Calculated properties

the gas-phase dissociative ionization e⁻ + CaH2 → CaH⁺ + H + 2 e⁻ / ωB97M-V//ωB97X-D3(BJ) (remark: not checked against measurements) / thermochemical reaction threshold ΔE(0 K): 8.22 eV
the gas-phase reaction AlH3(NEtMe2) + HF → AlH2F(NEtMe2) + H2 / ωB97M(2)//PBE0-D3(BJ) (remark: not checked against measurements; the reactants first form a complex; the barrier from the reactants' complex may be much higher) / enthalpy of activation, ΔH‡, at T = 298 K for a single step, with separated reactants as the zero of enthalpy: 2.0 kJ/mol
amorphous mixed oxide of indium, gallium and zinc in the atomic proportions 2:2:1, In atom (bonded to 6 O; to 5 O without the defect; 2.63 Å from the defect) at interstitial H (charge +1; as a hydroxyl; nearest metals Ga at 2.4 Å, In at 2.6 Å, In at 2.7 Å, In at 3.0 Å and Ga at 3.3 Å) / r²SCAN (remark: such values missed their lab check, which had only other elements; a learned potential made the glass; includes a lasting rearrangement of the glass) / ¹¹⁵In nuclear quadrupole coupling constant (C_Q): 245 MHz / asymmetry parameter η of the electric field gradient tensor: 0.87
ordered Hf0.5Zr0.5O2 (Pc, #7), C_O, polar orthorhombic phase, Hf and Zr in alternate (001) planes, charge -2, on the O site with 2 Hf at 2.12 to 2.24 Å and 2 Zr at 2.15 to 2.26 Å, atom: O with 2 Hf at 2.10 to 2.16 Å and 1 Zr at 2.12 Å, 4.2 Å from the defect / r²SCAN / net Bader charge on O in the ground state: -1.33 e / Δq_Bader(O) relative to the pristine bulk: -0.01 e
diamond cubic elemental silicon, Y_i, charge +1, spin 1, about C3v symmetry, nucleus: Si with 4 Si at 2.35 to 2.36 Å, 5.97 Å from the atom with the most spin, mean of 6 alike / DD-PBE0 on HSE06 geometries (remark: the ground state is unsure; the isotropic part lacks core polarization) / isotropic HFCC of ²⁹Si: -6.49 MHz / anisotropic ²⁹Si hyperfine constant b (A∥ = a + 2b): -0.32 MHz
α-cristobalite SiO2(101) surface with 4.9 single silanol groups per nm², N atom (in a molecule with no bond to the surface; bonded to H and 2 C; donating an H bond to O) of intact adsorbed pyrrole, adsorption density 0.61 nm⁻² / r2SCAN ΔSCF on r2SCAN+rVV10 geometries (remark: not checked against measurements) / core-level N 1s binding-energy shift (relative to N bonded to H and 2 C in gaseous pyrrole): -0.47 eV / initial-state part of the N 1s shift (relative to N bonded to H and 2 C in gaseous pyrrole): 0.36 eV / final-state (screening) part of the N 1s shift (relative to N bonded to H and 2 C in gaseous pyrrole): -0.83 eV
oxygen-deficient ferroelectric o-phase Hf0.5Zr0.5O2 (Pca2_1), uncompensated, O-site vacancy fraction 1.56%, (111) layer strained biaxially by 0%, random alloy modelled by a single Hf16Zr16O63 SQS, no domain walls, long axis as 1 and polarization direction as 3, fluorite taken as the nonpolar reference / r²SCAN (remark: not checked against measurements) / piezoelectric tensor element e33: -1.51 C m⁻² / piezoelectric tensor element e31: -1.76 C m⁻² / piezoelectric tensor element e32: -1.62 C m⁻² / piezoelectric tensor element e15: -0.27 C m⁻² / piezoelectric tensor element e24: 0.68 C m⁻²
hexafluoroacetylacetone (enol) adsorbed on fluorinated wurtzite ZnO(10-10), with 11.9 F per nm², molecularly adsorbed at 0.75 per nm² / rev-vdW-DF2//r2SCAN+rVV10 (remark: not checked against measurements; the surface is metastable, as it has a lower form; at best metastable, as a reacted form is lower in r2SCAN+rVV10; a bond of the surface opens) / ΔE_ads (negative means binding): -0.76 eV
4H-carborundum, H_i-Cl_C, 4H polytype, charge +1, spin 1/2, on the quasi-cubic site of C, about C1 symmetry, nucleus: Si with 4 C at 1.88 to 1.89 Å, 4.88 Å from the atom with the most spin / PBEsol on HSE06 geometries (remark: the isotropic part lacks core polarization) / isotropic HFCC of ²⁹Si: -35.5 MHz / anisotropic ²⁹Si hyperfine constant b (A∥ = a + 2b): -0.94 MHz
α-trisilicon tetranitride (P31c, #159), Ti_Si, 6c site, 4-fold coordinated by nitrogen, average site–N distance 1.74 Å / r²SCAN (remark: this charge state isn't settled) / r_min(Ti–N), charge state q = +1: 1.88 Å / Ti off-site displacement, q = +1: 0.11 Å
gas-phase EI fragmentation ZrCl3 + e⁻ → [ZrCl2]⁺ + Cl + 2e⁻ / B2GP-PLYP-D3(BJ)//ωB97X-D3(BJ) (remark: not checked against measurements) / thermochemical reaction threshold ΔE(0 K): 12.52 eV
Al3Ru2 (I4/mmm, #139), off-center N on the Al site, Al 2a site / PBEsol (remark: not checked against measurements; it's magnetic in only some functionals) / ΔE_f relative to the most stable N site (Ru-rich limit set by E_f = 0 for a native defect): 2.36 eV / ΔE_f relative to the most stable N site (Al-rich limit set by E_f = 0 for a native defect): 3.82 eV / formation energy above that of the most favorable N site, for chemical potentials at the middle of their allowed range: 3.09 eV
lone Mo ad-atom on Al(111), adsorption only, no surface reaction / RPBE (remark: the same calculation in r2SCAN+rVV10 missed its lab check) / atomic binding energy to the surface, referenced to the atom in vacuum (positive if bound): 2.66 eV
AlCu (C2/m, #12), off-center H on the Al site, Al sublattice 2d, lattice parameter β = 125° / r²SCAN / defect relaxation volume (240-site supercell): -4.7 Å3 / distance from the point-defect atom to the closest copper atom: 1.65 Å / off-center displacement of the H defect atom: 1.23 Å / Bader charge on the H point-defect atom: -0.48 e
reaction Mo((CH3)3CN)2Cl2* + Si* → Mo((CH3)3CN)2Cl* + SiCl* on Mo(110) / RPBE//rev-vdW-DF2 (remark: this method puts whole depositions too far uphill) / ΔE_rxn (species adsorbed separately): 0.38 eV
asymmetric Σ3 [1-10] tilt grain boundary with (11-1)/(-1-15) boundary planes in fcc Au / r²SCAN (remark: a lower structure may exist) / shortest Au–Au interatomic distance: 2.76 Å
gas-phase dissociative ionization e⁻ + Zr(iPr)(OMe)3 → Zr(OMe)3⁺ + iPr + 2 e⁻ / ωB97M-V//ωB97X-D3(BJ) (remark: not checked against measurements) / thermochemical reaction threshold ΔE(0 K): 8.53 eV
monoclinic hafnium(IV) oxide, N_i-Si_Hf, charge +1, atom: Si with 3 O at 1.62 to 1.65 Å and 1 N at 1.80 Å, part of the defect / HSE06 ΔSCF on r2SCAN geometries (remark: such values missed their lab check; the frozen core may make Si's shifts 10 to 20% too large) / Si 2p core-level binding energy shift relative to substitutional Si on the Hf site in charge state 0: 0.07 eV
gaseous ZrEtCl, name: chloro(ethyl)zirconium / r2SCAN-D4//ωB97X-D3(BJ) (remark: not checked against measurements) / vertical detachment energy of the anion: 0.84 eV
Si-terminated bare CoSi2(111) surface (outermost trilayer Si-Co-Si), surface Co atom (bonded to 7 Si, and to Mg of the adsorbate; 0.6 Å below the adsorbate-free surface's top heavy atom) beside intact adsorbed MgCp2, adsorption density 0.91 nm⁻² / RPBE ΔSCF on r2SCAN+rVV10 geometries (remark: its lab check passed, but had no case like this; partly dissociated, with a bond stretched by over 18%; its calibration, in a metal, may not carry over) / binding energy of the Co 2p3/2 photoemission line (zero at the Fermi level, calibrated using one measured line): 778.58 eV
amorphous phase of HfSiO4, reaction Hf-O + HCl → Hf-Cl + H-O of one molecule with one Hf-O bond, lowest identified by screening such bonds / r2SCAN on r2SCAN+rVV10 geometries (remark: the same calculation in r2SCAN+rVV10 missed its lab check on reaction energies; a learned potential made the glass; the search is unsure in glasses with a metal; the attacked bond doesn't fully break) / E(product) − E(empty glass) − E(free molecule): -1.11 eV
bare noncrystalline Al2O3, RuO4 adsorbed, 1.11 nm² supercell / r2SCAN+rVV10 (remark: one patch of a glass that a learned potential made) / μ_cell(after adsorption) − μ_cell(before adsorption), positive for the positive end outward: 0.02 e Å / ΔZPE for adsorption: 0.05 eV / entropy change on adsorption (harmonic approximation, 250 °C, 1 bar): -181 J/(mol K)
indium gallium zinc oxide (InGaZnO4) (P2/m, #10), O_i, Ga and Zn arranged in rows, defect of C1 symmetry in the -2 charge state / RPBE at r2SCAN's lattice (remark: the defect has a further local mode, which wasn't calculated; may depend on the cell's size and k-points) / bond length r(O–Ga) in the defect centre: 1.881 Å
thermal ALD of Ru on Ru(0001) from Ru(CH2CHCHCH2)(PhEt), then CH3CH(CH3)OH, doses: 10 Pa for 2 s then 100 Pa for 10 s, with 5 s purges, PhEt: ethylbenzene / a mean-field microkinetic model on optB88-vdW//rev-vdW-DF2 (worse than guessing on published processes) (remark: this model missed its lab check; the precursor already loosens a ligand as it lands; the model has no sink for the precursor's carbon, so any that stays limits growth; no growth of Ru, with solid C favoured; that may be false, as this functional puts deposition too far uphill) / net Ru loading per cycle at T = 100 °C: 0.00 atoms/nm² / net Ru loading per cycle at T = 200 °C: 0.00 atoms/nm² / net Ru loading per cycle at T = 400 °C: 0.00 atoms/nm²
Cu(111) (clean surface), surface Cu atom (bonded to 9 Cu, and to Cl of the adsorbate; level with the adsorbate-free surface's top heavy atom; one of 6 alike) beside the adsorbed product of the step MoO2Cl* → MoO2* + Cl* (earlier: MoO2Cl2 dissociates at its bond to Cl), adsorption density 1.14 nm⁻² / r2SCAN on r2SCAN+rVV10 geometries (remark: the product may have lower forms) / net Bader charge of the copper atom in the ground state: 0.16 e / final-state partial charge on Cu from Bader analysis, including the charge of the core hole: 0.66 e / full span of initial-state Cu 2p3/2 XPS shifts within the set of like atoms (highest − lowest): 0.15 eV
Tc + Sn system (two neutral atoms in free space), lowest electronic state found, relative to the separated-atom limit / scalar-relativistic MP2 (remark: not checked against measurements) / interaction energy at a separation of 1.8 Å: 6.461 eV / interaction energy at a separation of 2.2 Å: -0.752 eV / interaction energy at a separation of 2.4 Å: -1.521 eV
an adlayer of CH3 on Rh(211), 1.07 nm² cell / RPBE//rev-vdW-DF2 (remark: the surface itself rearranges; at best metastable in rev-vdW-DF2) / adsorption energy per adsorbate averaged over the adlayer, 14.1 per square nanometre, negative if bound: -0.68 eV
Se diffusion along the Σ5 (310)[001] symmetric tilt grain boundary in fcc Ag / r²SCAN (remark: this method missed its lab check) / solute segregation energy from the preferred site in bulk silver (negative for binding): -0.51 eV
(benzene)(1,3-cyclohexadiene)ruthenium adsorbed on bare Cu2O(111), coverage 0.81 per nm², intact / rev-vdW-DF2//r2SCAN+rVV10 (remark: not checked against measurements; partly dissociated, with a bond stretched by over 18%) / ΔE_ads (negative means binding): -1.08 eV
rhodium aluminide (RhAl) (Pm-3m, #221), free-standing [100] nanowire (d = 1.46 nm), wire stoichiometry Al19Rh19, 38 atoms in the 1D unit cell / PBEsol on rescaled r2SCAN geometries (remark: this method missed its lab check on elements' work functions) / work function Φ: 4.24 eV
HI adsorbed on Si-terminated Mo5Si3(110) / rev-vdW-DF2 (remark: some starts fell apart, so it may be short-lived) / ΔE_ZPE,ads: 0.04 eV / Bader charge on the adsorbate (net): 0.05 e / adsorption-induced work function change at a coverage of one adsorbate per 1.01 nm²: -0.68 eV / top harmonic vibrational frequency of the adsorbed species: 1734 cm⁻¹
lone indium adatom on monolayer MoS2, adsorption only, no surface reaction / rev-vdW-DF2 (remark: the same calculation in r2SCAN+rVV10 missed its lab check) / atomic binding energy to the surface, referenced to the atom in vacuum (positive if bound): 1.29 eV